Within r2SCAN+rVV10, AbA BcB-stacked Janus bilayer WSSe (S-W-Se/Se-W-S) (in-plane lattice strained +2% along both axes, site letters run upward, cations lowercase and anions uppercase) (remark: not checked against measurements) is found to have a van der Waals gap (distance between facing atomic planes) of 3.300 Å, an electrostatic potential offset between vacuum plateaus (top minus bottom) of -42.6 mV, a rigid-layer shear mode frequency of 14.6 cm^-1, a layer-breathing phonon frequency with the layers treated as rigid of 26.2 cm^-1, a splitting between the two highest valence bands at K of 51 meV and a ΔV (electrostatic potential averaged over atomic sites, top layer − bottom layer) of -41.6 mV.